First-principles data

An In atom (with a share of the trapped electrons; neighbours O at 2.16, 2.19, 2.25 and 2.35 Å; nearest metal Zn at 2.81 Å; 1.76 Å from the defect) at an O vacancy (charge 0; the missing O was bonded to 2 In and 2 Zn; nearest metals Zn at 1.4 Å, In at 1.8 Å, Zn at 1.9 Å, In at 2.5 Å and In at 3.5 Å) in a-In–Ga–Zn–O with cation ratio In:Ga:Zn = 2:1:3 was studied in r2SCAN (remark: a learned potential made the glass), where its gain ΔN_s in sphere-integrated s-state occupation, referenced to the same atom in the defect-free system equals 0.11.
A Ga atom (with a share of the trapped electrons; neighbours O at 1.91, 1.92 and 1.95 Å; nearest metal In at 2.82 Å; 2.52 Å from the defect) at an O vacancy holding one H (charge -1; as H on metal; the missing O was bonded to 2 In, 1 Ga and 1 Zn; nearest metals Zn at 2.0 Å, In at 2.2 Å, In at 2.3 Å, Ga at 2.5 Å and Ga at 3.3 Å) in a-In–Ga–Zn–O with cation ratio In:Ga:Zn = 4:1:1 was studied in r2SCAN (remark: a learned potential made the glass; it may ionize in a larger cell; metals trap two of the electrons, and in HSE06 such forms are almost never as stable as charge +1), where its gain ΔN_s in sphere-integrated s-state occupation, referenced to the same atom in the defect-free system equals 0.09.
An In atom (with a share of the trapped electrons; neighbours O at 2.10, 2.14 and 2.30 Å; nearest metal Zn at 2.93 Å; 1.77 Å from the defect) at an O vacancy (charge 0; the missing O was bonded to 1 In and 3 Zn; nearest metals In at 1.8 Å, Zn at 1.9 Å, Zn at 2.1 Å, Zn at 2.7 Å and Zn at 3.7 Å) in a-In–Ga–Zn–O with cation ratio In:Ga:Zn = 5:1:6 was studied in r2SCAN (remark: a learned potential made the glass), where its gain ΔN_s in sphere-integrated s-state occupation, referenced to the same atom in the defect-free system equals 0.15.
Within r2SCAN, a Ga atom (with a share of the trapped electrons; neighbours O at 1.88, 1.94, 2.11 and 2.24 Å; nearest metal Ga at 2.46 Å; 1.87 Å from the defect) at an O vacancy (charge 0; the missing O was bonded to 3 Ga; nearest metals Ga at 1.5 Å, Ga at 1.9 Å, Ga at 2.2 Å, Ga at 3.1 Å and Zn at 3.4 Å) in amorphous gallium zinc oxide with an atomic Ga:Zn ratio of 2:1 (remark: a learned potential made the glass; includes a lasting rearrangement of the glass) is found to have a gain ΔN_s in sphere-integrated s-state occupation, referenced to the same atom in the defect-free system of 0.09.
Within r2SCAN, a Zn atom (with a share of the trapped electrons; neighbours O at 1.98, 2.02 and 2.10 Å; nearest metal In at 2.72 Å; 4.08 Å from the defect) at interstitial H (charge -1; as a hydroxyl; nearest metals Zn at 2.5 Å, Zn at 2.6 Å, Zn at 2.7 Å, In at 2.9 Å and Zn at 3.2 Å) in amorphous indium zinc oxide with an atomic In:Zn ratio of 1:1 (remark: a learned potential made the glass; it may ionize in a larger cell; metals trap two of the electrons, and in HSE06 such forms are almost never as stable as charge +1) is found to have a gain ΔN_s in sphere-integrated s-state occupation, referenced to the same atom in the defect-free system of 0.07.
Within r2SCAN, an In atom (with a share of the trapped electrons; neighbours O at 2.10, 2.29, 2.37 and 2.45 Å; H at 2.22 Å; nearest metal Ga at 2.71 Å; 1.76 Å from the defect) at an O vacancy with one H 2.8 Å away (charge -1; as H on metal; the missing O was bonded to 2 In and 2 Ga; the metals nearest to the vacant site are In at 1.8 Å, Ga at 1.9 Å, In at 2.2 Å, Ga at 2.5 Å and Ga at 3.6 Å) in amorphous indium gallium oxide with an atomic In:Ga ratio of 2:1 (remark: a learned potential made the glass; metals trap two of the electrons, and in HSE06 such forms are almost never as stable as charge +1; includes a lasting rearrangement of the glass) is found to have a gain ΔN_s in sphere-integrated s-state occupation, referenced to the same atom in the defect-free system of 0.14.
An In atom (with a share of the trapped electrons; neighbours O at 2.11, 2.18 and 2.21 Å; nearest metal Ga at 2.63 Å; 3.56 Å from the defect) at interstitial H (charge -1; as a hydroxyl; nearest metals Zn at 2.3 Å, Zn at 2.4 Å, Ga at 2.5 Å, Ga at 2.6 Å and Zn at 2.7 Å) in amorphous In-Ga-Zn oxide (In:Ga:Zn = 2:3:1) was studied in r2SCAN (remark: a learned potential made the glass; metals trap two of the electrons, and in HSE06 such forms are almost never as stable as charge +1), where its gain ΔN_s in sphere-integrated s-state occupation, referenced to the same atom in the defect-free system equals 0.21.
A Zn atom (with a share of the trapped electrons; neighbours O at 1.94, 2.00 and 2.03 Å; nearest metal Zn at 2.45 Å; 1.77 Å from the defect) at an O vacancy (charge 0; the missing O was bonded to 4 Zn; nearest metals Zn at 1.6 Å, Zn at 1.8 Å, Zn at 1.8 Å, Zn at 2.9 Å and Zn at 3.1 Å) in a-In–Ga–Zn–O with cation ratio In:Ga:Zn = 1:3:6 was studied in r2SCAN (remark: a learned potential made the glass), where its gain ΔN_s in sphere-integrated s-state occupation, referenced to the same atom in the defect-free system equals 0.05.
A Ga atom (with a share of the trapped electrons; neighbours O at 1.87, 1.87 and 2.04 Å; nearest metal Zn at 2.40 Å; 1.45 Å from the defect) at an O vacancy with one H 2.7 Å away (charge -1; as H on metal; the missing O was bonded to 1 Ga and 2 Zn; the metals nearest to the vacant site are Ga at 1.4 Å, Zn at 1.8 Å, Ga at 2.9 Å, Zn at 3.4 Å and Ga at 3.7 Å) in low-density amorphous InGaZnO4 (5.53 g/cm³) was studied in r2SCAN (remark: a learned potential made the glass; metals trap two of the electrons, and in HSE06 such forms are almost never as stable as charge +1), where its gain ΔN_s in sphere-integrated s-state occupation, referenced to the same atom in the defect-free system equals 0.12.
A Zn atom (with a share of the trapped electrons; neighbours O at 1.94 and 1.98 Å; nearest metal Zn at 2.43 Å; 3.74 Å from the defect) at an O vacancy holding one H (charge -1; as H on metal; the missing O was bonded to 2 Ga and 2 Zn; nearest metals Ga at 1.8 Å, Zn at 2.2 Å, Ga at 2.4 Å, Zn at 3.3 Å and Ga at 3.6 Å) in a-In–Ga–Zn–O with cation ratio In:Ga:Zn = 1:3:2 was studied in r2SCAN (remark: a learned potential made the glass; metals trap two of the electrons, and in HSE06 such forms are almost never as stable as charge +1), where its gain ΔN_s in sphere-integrated s-state occupation, referenced to the same atom in the defect-free system equals 0.21.
A Ga atom (with a share of the trapped electrons; neighbours O at 1.84, 1.90 and 1.93 Å; nearest metal Ga at 2.62 Å; 1.62 Å from the defect) at an O vacancy with one H 2.3 Å away (charge -1; as H on metal; the missing O was bonded to 1 In and 3 Ga; the metals nearest to the vacant site are Ga at 1.6 Å, Ga at 1.7 Å, Ga at 2.3 Å, In at 2.7 Å and Ga at 3.3 Å) in amorphous indium gallium oxide with an atomic In:Ga ratio of 1:2 was studied in r2SCAN (remark: a learned potential made the glass; metals trap two of the electrons, and in HSE06 such forms are almost never as stable as charge +1), where its gain ΔN_s in sphere-integrated s-state occupation, referenced to the same atom in the defect-free system equals 0.06.
Within r2SCAN, a Zn atom (with a share of the trapped electrons; neighbours O at 1.93 and 2.16 Å; nearest metal Zn at 2.41 Å; 1.53 Å from the defect) at an O vacancy with one H 2.2 Å away (charge -1; as H on metal; the missing O was bonded to 1 Ga and 3 Zn; the metals nearest to the vacant site are Zn at 1.5 Å, Zn at 1.9 Å, Zn at 2.1 Å, Ga at 2.3 Å and Ga at 3.4 Å) in amorphous gallium zinc oxide with an atomic Ga:Zn ratio of 1:1 (remark: a learned potential made the glass; the structure isn't a minimum in HSE06; metals trap two of the electrons) is found to have a gain ΔN_s in sphere-integrated s-state occupation, referenced to the same atom in the defect-free system of 0.18.
A Ga atom (with a share of the trapped electrons; neighbours O at 1.89, 2.03, 2.04 and 2.10 Å; nearest metal Ga at 2.42 Å; 3.63 Å from the defect) at an O vacancy holding one H (charge -1; as H on metal; the missing O was bonded to 3 Ga; nearest metals Ga at 1.9 Å, Ga at 2.0 Å, Ga at 2.2 Å, Ga at 3.0 Å and Ga at 3.2 Å) in amorphous Ga2O3 (a-Ga2O3) was studied in r2SCAN (remark: a learned potential made the glass; metals trap two of the electrons), where its gain ΔN_s in sphere-integrated s-state occupation, referenced to the same atom in the defect-free system equals 0.10.
Within r2SCAN, a Zn atom (with a share of the trapped electrons; neighbours O at 1.95, 1.98 and 2.02 Å; nearest metal In at 2.63 Å; 2.2 Å from the defect) at an O vacancy holding one H (charge -1; as H on metal; the missing O was bonded to 1 In, 1 Ga and 1 Zn; nearest metals Ga at 1.7 Å, In at 2.0 Å, Zn at 2.2 Å, Ga at 3.2 Å and Ga at 3.7 Å) in a-In–Ga–Zn–O with cation ratio In:Ga:Zn = 1:4:1 (remark: a learned potential made the glass; metals trap two of the electrons, and in HSE06 such forms are almost never as stable as charge +1) is found to have a gain ΔN_s in sphere-integrated s-state occupation, referenced to the same atom in the defect-free system of 0.06.
An In atom (with a share of the trapped electrons; neighbours O at 2.28, 2.29, 2.34 and 2.42 Å; H at 2.30 Å; nearest metal Zn at 2.81 Å; 1.68 Å from the defect) at an O vacancy with one H 2.1 Å away (charge -1; as H on metal; the missing O was bonded to 3 In and 1 Zn; the metals nearest to the vacant site are Zn at 1.7 Å, In at 1.7 Å, In at 2.1 Å, In at 2.6 Å and Zn at 3.6 Å) in a-In–Ga–Zn–O with cation ratio In:Ga:Zn = 2:1:2 was studied in r2SCAN (remark: a learned potential made the glass; it may ionize in a larger cell; metals trap two of the electrons, and in HSE06 such forms are almost never as stable as charge +1), where its gain ΔN_s in sphere-integrated s-state occupation, referenced to the same atom in the defect-free system equals 0.14.
Within r2SCAN, a Zn atom (with a share of the trapped electrons; neighbours O at 1.97, 2.04 and 2.16 Å; nearest metal In at 2.61 Å; 3.68 Å from the defect) at an O vacancy holding one H (charge -1; as H on metal; the missing O was bonded to 2 In and 2 Zn; nearest metals Zn at 1.8 Å, In at 2.3 Å, In at 2.4 Å, Zn at 2.7 Å and Zn at 3.6 Å) in amorphous In-Zn oxide (In:Zn = 1:5) (remark: a learned potential made the glass; it may ionize in a larger cell; metals trap two of the electrons, and in HSE06 such forms are almost never as stable as charge +1) is found to have a gain ΔN_s in sphere-integrated s-state occupation, referenced to the same atom in the defect-free system of 0.08.
Within r2SCAN, an In atom (with a share of the trapped electrons; neighbours O at 2.14, 2.25, 2.35, 2.54 and 2.54 Å; nearest metal Ga at 2.70 Å; 3.58 Å from the defect) at interstitial H (charge -1; as a hydroxyl; nearest metals Zn at 2.5 Å, Zn at 2.5 Å, Ga at 2.6 Å, Ga at 2.6 Å and Ga at 2.9 Å) in a-In–Ga–Zn–O with cation ratio In:Ga:Zn = 1:2:1 (remark: a learned potential made the glass; metals trap two of the electrons, and in HSE06 such forms are almost never as stable as charge +1; includes a lasting rearrangement of the glass) is found to have a gain ΔN_s in sphere-integrated s-state occupation, referenced to the same atom in the defect-free system of 0.17.
A Ga atom (with a share of the trapped electrons; neighbours O at 1.89, 1.91 and 1.94 Å; nearest metal Ga at 2.41 Å; 4.45 Å from the defect) at interstitial H (charge -1; as a hydroxyl; nearest metals Ga at 2.3 Å, Ga at 2.5 Å, Ga at 2.6 Å, Ga at 2.7 Å and Ga at 2.7 Å) in amorphous indium gallium oxide with an atomic In:Ga ratio of 1:5 was studied in r2SCAN (remark: a learned potential made the glass; metals trap two of the electrons, and in HSE06 such forms are almost never as stable as charge +1; includes a lasting rearrangement of the glass), where its gain ΔN_s in sphere-integrated s-state occupation, referenced to the same atom in the defect-free system equals 0.08.
A Ga atom (with a share of the trapped electrons; neighbours O at 1.88, 1.90 and 1.96 Å; nearest metal In at 2.71 Å; 1.75 Å from the defect) at an O vacancy with one H 2.7 Å away (charge -1; as H on metal; the missing O was bonded to 2 In and 1 Ga; the metals nearest to the vacant site are In at 1.5 Å, Ga at 1.7 Å, In at 2.9 Å, Zn at 3.2 Å and In at 3.3 Å) in a-In–Ga–Zn–O with cation ratio In:Ga:Zn = 3:1:1 was studied in r2SCAN (remark: a learned potential made the glass; metals trap two of the electrons, and in HSE06 such forms are almost never as stable as charge +1; includes a lasting rearrangement of the glass), where its gain ΔN_s in sphere-integrated s-state occupation, referenced to the same atom in the defect-free system equals 0.07.
Within r2SCAN, an In atom (with a share of the trapped electrons; neighbours O at 2.11, 2.12, 2.25 and 2.26 Å; nearest metal Ga at 2.67 Å; 3.15 Å from the defect) at interstitial H (charge -1; as a hydroxyl; nearest metals Ga at 2.3 Å, Ga at 2.5 Å, In at 2.5 Å, In at 3.2 Å and In at 3.2 Å) in amorphous indium gallium oxide with an atomic In:Ga ratio of 1:1 (remark: a learned potential made the glass; metals trap two of the electrons, and in HSE06 such forms are almost never as stable as charge +1; includes a lasting rearrangement of the glass) is found to have a gain ΔN_s in sphere-integrated s-state occupation, referenced to the same atom in the defect-free system of 0.10.
A Zn atom (with a share of the trapped electrons; neighbours O at 1.99, 2.05 and 2.17 Å; nearest metal Zn at 2.42 Å; 4.03 Å from the defect) at interstitial H (charge -1; as a hydroxyl; nearest metals Zn at 2.5 Å, Zn at 2.5 Å, Zn at 3.3 Å, Zn at 3.4 Å and Zn at 3.6 Å) in amorphous gallium zinc oxide with an atomic Ga:Zn ratio of 1:5 was studied in r2SCAN (remark: a learned potential made the glass; it may ionize in a larger cell; metals trap two of the electrons, and in HSE06 such forms are almost never as stable as charge +1), where its gain ΔN_s in sphere-integrated s-state occupation, referenced to the same atom in the defect-free system equals 0.10.